DFT results

## trigonal Ni₇Co₁₂Li₂ in No. 164
r²SCAN results
calculated density: 8.33 g/cc
energy above the convex hull of competing phases: 34 meV per atom
atomisation energy per atom: 4.39 eV atom⁻¹
DOS(E_F): 0.61 per eV per atom

## tetragonal Pd₃LaSi in No. 99
PBEsol results
calculated density: 8.85 g/cc
energy above the convex hull of competing phases: 5 meV per atom
DOS(E_F): 0.58 per eV per atom

## hexagonal Re₇CN₂ in No. 194
r²SCAN results
calculated density: 18.93 g/cc
energy above the convex hull of competing phases: 24 meV per atom
atomisation energy per atom: 7.07 eV atom⁻¹
DOS(E_F): 0.27 per eV per atom

## rhombohedral Al₂PtLi₂ in No. 166
PBEsol results
calculated density: 6.17 g/cc
energy above the convex hull of competing phases: -13 meV per atom
DOS(E_F): 0.26 per eV per atom